First-principles data

At the PET-OMAD-S (machine-learned potential) level, PbCd6S3Se4 (R3m) (remark: without LO-TO splitting) shows a highest zone-center phonon of 241 cm-1.